First-principles data

I₆MnSn₂ (space group P3̄1m, #162) by HSE -> calculated VBM–CBM gap 2.7 eV